DFT results

formula	functional	shortest C–Ru bond length between adsorbate and surface [Å]	shortest N–Ru bond length between adsorbate and surface [Å]	length of the C–H bond in the adsorbed state [Å]	length of the C–N bond in the adsorbed state [Å]	length of the N–H bond in the adsorbed state [Å]
CH2NH on the (0001) surface of ruthenium	rev-vdW-DF2	2.13	2.10	1.10	1.45	1.03